First-principles data

With AM05, we obtain for rhombohedral intermetallic SrNiCu₂Ga₄(101̄0) (R3̄m, no. 166) (4.7 Å slab) (remark: doubtful: it includes the strain energy of another functional's geometry) a surface energy of 1.10 J/m². Calculations on the (100) surface of Au8Al (C2/m) (4.4 Å film) with HSE06 (remark: doubtful) yield a work function of 4.80 eV. With r2SCAN, we obtain for a neutral indium-site vacancy in a sheet of indium niobium oxide (InNbO₃) (30-site supercell) (remark: doubtful) an electron affinity of 4.69 eV. With PBEsol, we obtain for phosphorus-site chlorine (site 2 of 2) in triclinic Y₆P₃TeSe₂ (P1̄, no. 2) (substitution level 1/9) a substitution energy of 0.69 eV. With r2SCAN, we obtain for orthorhombic intermetallic IrAl₂(001) (Cmcm, no. 63) (17.8 Å slab) a surface energy of 1.83 J/m². With r2SCAN, we obtain for nitrogen-site phosphorus (site 3 of 5) in monoclinic ordered YSc₁.₅In₁.₅N₄ (C2/m, no. 12) (substitution level 1/16) a substitution energy of 2.58 eV. With r2SCAN+SOC, we obtain for rhombohedral intermetallic Ta₂Nb₅ (R3̄m, no. 166) a density of states within about 0.2 eV of the Fermi level of 1.351 states/eV per atom. With HSE06, we obtain for monoclinic intermetallic Fe₃Ni₈(110) (C2/m, no. 12) (9.5 Å slab) a calculated band gap of 0.00 eV. Calculations on the (11-20) surface of Sn4GeTe5 (R-3m) (4.4 Å film) with HSE06 yield an electron affinity of 3.64 eV. Calculations on a (010)-oriented surface of orthorhombic scandium titanium nitride (ScTiN) (Pnma, no. 62) (9.4 Å slab) with PBEsol yield a calculated band gap of 0.00 eV. Calculations on Hf2RePt (Cmmm) with HSE06 yield a volume of 17.8 Å³ per atom. With r2SCAN, we obtain for Br substituting for Te in Cs2TeI4 (I4/mmm) (1 in 4) a lattice constant a of 8.548 Å, a lattice constant c of 10.25 Å, a mean distance from the doped site to its 4 nearest neighbours of 3.036 Å and a change in volume per atom of -1.005 %. With rev-vdW-DF2, we obtain for α-platinic oxide (P3̄m1, no. 164) a volume of 11.7 Å³ per atom. Calculations on the (11-20) surface of V4AuAsN2 (P-6m2) (4.5 Å film) with r2SCAN yield a mean distance to the nearest neighbour of 2.073 Å, a distance between the film's outermost nuclei of 3.855 Å and a shortest distance between two atoms of 1.864 Å. With r2SCAN, we obtain for titanium-site hafnium (site 6 of 6) in trigonal Ti₂CN (P3m1, no. 156) (substitution level 1/24) (remark: doubtful) a substitution energy of 0.19 eV. With PBEsol, we obtain for a neutral sulfur-site vacancy in rhombohedral Cs₃PS₃ (R3m, no. 160) (28-site supercell, all Δμ = 0 relative to the elemental phases) a formation energy of 2.30 eV. Calculations on hexagonal zirconium copper antimonide (Zr₆CuSb₂) (P6̄2m, no. 189) with MS1 yield a density of states within about 0.4 eV of the Fermi level of 0.815 states/eV per atom. With PBEsol, we obtain for C14 Mn₂Nb(101̄0) (8.2 Å slab) a work function of 4.23 eV. With PBEsol, we obtain for trigonal tungsten molybdenum tin sulfide (WMo₂SnS₈) (P3m1, no. 156) a density of states within about 0.4 eV of the Fermi level of 0.094 states/eV per atom. With HSE06, we obtain for fluorite-type radium difluoride(110) (9.0 Å slab) a surface energy of 0.39 J/m². With MACE-MPA-0 (machine-learned potential), we obtain for Fe5O8 (C2/m) a bulk modulus of 149 GPa. Calculations on F substituting for O (site 2 of 3) in Sr2Sb2O7 (Imma) (1 in 28) with r2SCAN yield a lattice constant a of 7.503 Å, a lattice constant b of 10.48 Å, a lattice constant c of 7.749 Å, a mean distance from the doped site to its nearest neighbour of 2.349 Å and a change in volume per atom of 1.490 %. With mBEEF, we obtain for Sn4Si12C4Ge11P (Cm) a density of states within about 0.4 eV of the Fermi level of 0.095 states/eV per atom. Calculations on In6Al2N5P3 (Cm) with r2SCAN yield a lattice constant a of 13.66 Å, a lattice constant b of 3.705 Å and a lattice constant c of 12.77 Å. Calculations on orthorhombic ordered Hf₁.₂₅Zr₀.₇₅N₂O (Imm2, no. 44) with PBEsol (remark: doubtful: it relaxed to a cell whose proportions differ from the given one's by over 8%) yield an electron effective mass of 0.31 electron masses. Calculations on tetragonal intermetallic LaScTiIr₂(100) (I4̄m2, no. 119) (8.5 Å slab) with PBEsol yield a surface energy of 1.46 J/m². With HSE06, we obtain for triclinic BaAs₂Te₂Se₆(110) (P1̄, no. 2) (13.0 Å slab) a calculated band gap of 1.51 eV. Calculations on a 2D sheet of monoclinic ordered PtS₀.₅Se₁.₅ (Pm, no. 6) (1L) with HSE06+D3 (remark: doubtful) yield an ionization energy of 6.39 eV. Calculations on a (0001) thin film of intermetallic Fe₇Ni₂ (t_film ≈ 7 Å, surface ∥ parent {111}_cubic, outermost Fe → Co) with PBEsol+DMFT yield a largest lasting moment of a d shell in the paramagnet of 2.359 μB and a largest instantaneous moment of a d shell of 2.642 μB. Calculations on tetragonal intermetallic Ir₄Pt₅(100) (I4/mmm, no. 139) (16.5 Å slab) with HSE03 yield a calculated band gap of 0.00 eV. Calculations on rhodium-site palladium (site 1 of 2) in monoclinic intermetallic Rh₃Ni₂CuAl₆ (C2/m, no. 12) (substitution level 1/9) with r2SCAN yield a substitution energy of 0.54 eV. Calculations on niobium-site tungsten (12-fold site) in tetragonal niobium arsenide (Nb₅As₄) (I4/m, no. 87) (substitution level 1/15) with vdW-DF3-opt2 (remark: doubtful: it includes the strain energy of another functional's geometry) yield a substitution energy of 0.54 eV.